When Mg2Bi in P-6m2 is calculated with PBE, the mean atomic volume is 26.5 Å^3/atom. When cubic perovskite BaTiO3 (+2.4% (001) biaxial strain) is calculated with PBEsol (remark: doubtful), the directionally averaged hole effective mass (harmonic mean) is 1.162 m_e. We ran PBEsol on Lu3AlN in #221 and found that its mean atomic volume is 19.2 Å^3/atom. When AlNO4 in I-4 is calculated with r2SCAN (remark: doubtful: it includes the strain energy of another functional's geometry), the energy relative to the P3121 phase is -37.08 meV atom⁻¹.